Simulation summary

Calculations on monoclinic manganese thiophosphate in C2/m, monoclinic (biaxial ε∥ = -1.5%, (001) plane) with rev-vdW-DF2 yield a longest S bond length in the first coordination shell of 2.038 Å and a strain along the (001) plane normal of 0.619 %.

With rVV10, we obtain for monoclinic PdSeS in P2₁/c, monoclinic (-0.5% axial strain in the [001] direction) a longest S bond length in the first coordination shell of 2.419 Å and an average transverse strain of 0.098 %.

Calculations on orthorhombic W₃NbS₈ in Pmm2, orthorhombic (biaxial ε∥ = +0.5%, (010) plane) with PBE+D3(BJ) yield a longest S bond length in the first coordination shell of 2.455 Å and a strain along the (010) plane normal of -0.132 %.

With PBE, we obtain for orthorhombic Hg₄PbS₅ in Imm2, orthorhombic (biaxial ε∥ = -1%, (100) plane) a longest S bond length in the first coordination shell of 2.876 Å and a strain along the (100) plane normal of 1.064 %.